Simulation summary

Ca2 Ge1 Pd4 Sn3 in P-4m2
functional: r²SCAN
field gradient Vzz (Ca): 0.69 ×10²¹ V/m²
field gradient's asymmetry (Ca): 0.32
quadrupole coupling size (Ca): 0.678 MHz
highest NQR line (Ca): 0.144 MHz
field gradient Vzz (Ge): -7.54 ×10²¹ V/m²
field gradient's asymmetry (Ge): 0.00

Co2 Ge2 Yb1 in I4/mmm
functional: r²SCAN
states at the Fermi level per eV per atom of its element (Yb 5d): 0.31
states at the Fermi level per eV per atom of its element (Yb 4f): 1.32
states at the Fermi level per eV per atom of its element (Co 3d): 0.50
states at the Fermi level per eV per atom of its element (Ge 4s): 0.020
states at the Fermi level per eV per atom of its element (Ge 4p): 0.16